Computed values

AlZn2Zr15Sb2 (R-3m); r2SCAN+rVV10; bulk modulus: 105 GPa
Ca2Sc3HfO8 (Pmn21); r2SCAN meta-GGA; calculated electronic band gap: 0.0 eV
MoO3 (P212121), (001) surface; r2SCAN+U; ionization potential (IP): 8.0 eV; vs lab value: MoO3 (Pnma): ionisation energy 9.5 eV
indium(II) telluride (P6_3/mmc); r2SCAN+rVV10; mass density: 5.65 g/cm^3; formation energy with respect to competing phases: -41 meV atom⁻¹; E_coh: 3.01 eV per atom; vs lab value: InTe (tetragonal, I4/mcm): density 6.29 g/cm³
Li2GaC3 (P-3m1); r2SCAN+rVV10; volume per atom: 11 Å³/atom
KAg3Bi3AuCr16O56 (I4); r2SCAN meta-GGA; magnetization M: 0.0 μB/atom
Ti3Sc2Ge4 (Pnma); r2SCAN meta-GGA; average formation energy E_f for a vacancy set: 2.07 eV
TiMgCu2Te4 (P-42m); r2SCAN+rVV10; formation enthalpy: -0.5 eV per atom